[GGA-PBEsol] Ta4VPd (Amm2), +1% uniaxial strain along [100]: volume per atom = 16.4 Å^3/atom